DFT results

At the r2SCAN level, O-site H (H_O) in an amorphous InGaZnO4 model cooled at 3 K/ps (remark: a learned potential made the glass; not checked against measurements; leaves out levels buried in the valence band; some of its traps are shallow in r2SCAN, and may ionise in a larger cell) shows an inter-site standard deviation of the occupied defect-state Kohn-Sham eigenvalue, charge -1 of 0.25 eV.